Calculated properties

Calculations on CaLa2SnO6 in #146 with r²SCAN yield a low-frequency dielectric constant of 24.9.

With r²SCAN, we obtain for Cu2NiSiSe2Te2 in C2 a mean atomic volume of 22.5 Å3/atom.

With DD-PBE0, we obtain for LiFeF6 in R-3 a largest single-site spin moment (m_max) of 2.745 Bohr magnetons.

Calculations on CaAgBi in F-43m with vdW-DF-cx (remark: without LO-TO splitting) yield a highest phonon wavenumber at q = 0 (without LO–TO splitting) of 172 1/cm.

Calculations on Ce2N2Te in #164 with PBEsol+SOC yield a calculated lowest direct band-gap energy E_dir of 0.218 eV.

With HSE06+D3, we obtain for InGaSeTe in P3m1 (-1.5% biaxial strain in the (0001) plane) a lowest optical phonon frequency at Γ (imaginary shown as negative) of 10.85 1/cm.

Calculations on CsRbTe in #216 with PBEsol yield an electron band mass of 0.31 m_0.

With HISS+SOC, we obtain for LaScNi2Al2 in #164 a mean atomic volume of 18.9 Å3/atom.

With HSE06, we obtain for SrBiBO4 in #12 a calculated E_g of 4.28 eV.

Calculations on aluminium arsenate in #216 with PET-OMat-S (machine-learned potential) yield a lowest optical phonon frequency at Γ (imaginary shown as negative) of -106.4 1/cm.

With PBEsol, we obtain for Na4AuIBrCl in P2/m (remark: without LO-TO splitting) a highest phonon wavenumber at q = 0 (without LO–TO splitting) of 196 1/cm.

With PET-OMat-S (machine-learned potential), we obtain for NbPtSi in #186 (remark: without LO-TO splitting) a highest phonon wavenumber at q = 0 (without LO–TO splitting) of 304 1/cm.